BiFeO6Pb2 (space group C2/m, monoclinic), (010) facet, 8.5 Å film by r2SCAN (remark: not the ground state) => VBM depth below vacuum 5.74 eV
3R-GaSe, tantalum-on-gallium substitution (site 2 of 2), 1 in 14 by r2SCAN => net spin magnetization integrated over the cell 2 μ_B, maximum local spin moment 1.090 μ_B
BaBi2Zn2 (space group P-3m1, trigonal) by HSE06 => mean density of states in a window of roughly ±0.4 eV centred on E_F 0.051 states/eV per atom
Bi2CuY (space group P4/nmm, tetragonal), (100) facet, 6.7 Å film by BLYP (remark: doubtful: it includes the strain energy of another functional's geometry) => surface formation energy 0.42 J/m2
Ti3VB4 (space group Cm) by MACE-MPA-0 (machine-learned potential) => polycrystalline shear wave velocity 6.059 km/s, Debye temperature (elastic) 918.0 K
Al2BaSi2 (space group I4/mmm, tetragonal), (101) facet, 8.0 Å film by LDA => theoretical band-gap energy 0.00 eV
HfCr2Al5 (space group C2/m), Y substituting for Hf, 1 in 4 by HSE06 (remark: doubtful: the cells may be in different spin or electronic states, so their differences needn't come from the stated change) => substitution energy -10.85 eV
CaNiSb2 (space group P4/nmm), (100) surface, 8.6 Å film by HSE06 (remark: doubtful) => mean density of states in a window of roughly ±0.2 eV centred on E_F 0.217 states/eV per atom
Rb8SSeTe2 (space group P2/m, monoclinic) by AM05 (remark: doubtful: it includes the strain energy of another functional's geometry) => mixing enthalpy with respect to R-3m Rb4SeTe and R-3m Rb4STe 0.597 meV atom⁻¹
CoIr2Zn (space group P4mm, tetragonal) by SevenNet-l3i5 (machine-learned potential) => elastic constant C44 118.8 GPa, Hill-averaged Poisson ratio 0.323, isotropic aggregate V_P 4.562 km/s, polycrystalline shear wave velocity 2.334 km/s, Debye temperature (elastic) 326.6 K
As2Ba3BiNa3 (space group P-62m, hexagonal), (10-10) facet, 14.2 Å film by PBEsol => theoretical lowest direct band-gap energy E_dir 0.384 eV
Ni3Cu (space group C2/m), (010) surface, 4.9 Å film by HSE06 => theoretical band-gap energy 0.00 eV
Co8NbTa3 (space group P-4m2, tetragonal), zirconium-on-tantalum substitution (next to 12 Co and 4 Ta), 1 in 6 by LDA => mean density of states in a window of roughly ±0.4 eV centred on E_F 1.534 states/eV per atom, spin polarisation of the electronic states near the Fermi level -6.03 %, net spin magnetization integrated over the cell 3.269 μ_B, maximum local spin moment 0.229 μ_B
Ge2Si3Sn5 (space group Imm2, orthorhombic), neutral germanium vacancy (site 2 of 2), 30-atom cell, from the pure elements by r2SCAN+D3(BJ)-ATM (remark: doubtful: it includes the strain energy of another functional's geometry) => defect formation enthalpy ΔH_f 2.05 eV
AgBaNaSe4Sn (space group I-4, tetragonal), (100) facet, 14.8 Å film by N12-SX => theoretical band-gap energy 2.08 eV
AgAu2CuIn (space group R3m, rhombohedral), (11-20) facet, 8.9 Å film by HSE06 => work function Φ 4.28 eV
Li2NbO16Ta5 (space group Pc, monoclinic) by PBEsol => shear modulus (VRH average) 65.04 GPa, VRH-averaged elastic modulus E 163.8 GPa, frequency of the highest optical mode at Γ in the computed cell 908.1 cm^-1, mixing enthalpy with respect to P21/c LiNb3O8 and P21/c LiTa3O8 -0.992 meV atom⁻¹, Hill-averaged Poisson ratio 0.259, isotropic aggregate V_P 5.097 km/s
V2WSi2 (space group P4/mbm), Ge substituting for Si, 1 in 12 by PBEsol => mean density of states in a window of roughly ±0.4 eV centred on E_F 0.804 states/eV per atom
AsGaIn4Sb4 (space group I-4m2, tetragonal) by BEEF-vdW (remark: doubtful: it includes the strain energy of another functional's geometry) => enthalpy of formation -0.11 eV/atom
O8SrV3 (space group C2/m, monoclinic), (100) facet, 4.3 Å film by r2SCAN+rVV10 => VBM depth below vacuum 6.02 eV
B6HfNbSc (space group P-6m2, hexagonal) by HSE06 => mean density of states in a window of roughly ±0.4 eV centred on E_F 0.088 states/eV per atom, mixing enthalpy with respect to P6/mmm Sc2NbB6 and P6/mmm Hf2NbB6 -31.58 meV atom⁻¹
N4TiVZr2 (space group R3m, rhombohedral), (11-20) facet, 7.7 Å film by r2SCAN+D3(BJ)-ATM => surface formation energy 2.78 J/m2
Ir2Ti (space group Pnma, orthorhombic) by PBEsol => enthalpy of formation -0.74 eV/atom
FeO2Pt (space group R-3m, rhombohedral), (11-20) facet, 8.3 Å film by r2SCAN+rVV10 => work function Φ 4.60 eV